hexagonal Sc5Bi3N (P63/mcm) by r2SCAN => magnetic moment per atom 0.0 μB/atom
Gd3UO7 (P-1) by HSE06 => theoretical lowest direct bandgap 3.49 eV
tetragonal ScTiIr2 (P4/mmm) by r2SCAN => shear modulus 91.3 GPa, Young's modulus E 238 GPa, Poisson's ratio ν 0.30, ρ_calc 12.5 g/cm³, bulk modulus of elasticity 200 GPa, elastic anisotropy index Aᵁ 0.23
tetragonal Sc5IrPd2 (I4/mcm) by r2SCAN => K0 101 GPa